Simulation summary

compound & case & method & shortest Cl–Cu interatomic distance [Å] & q$_{Bader}$(Cl solute) [e] & change in grain boundary normal expansion with respect to the clean boundary [Å] \\
\hline
Cl segregated to the Σ11 (332)[1-10] symmetric tilt GB in face-centred cubic Cu & substituting for Cu, 0.83 solute atoms per nm² & DFT (r2SCAN) & 2.47 & -0.60 & 0.06 \\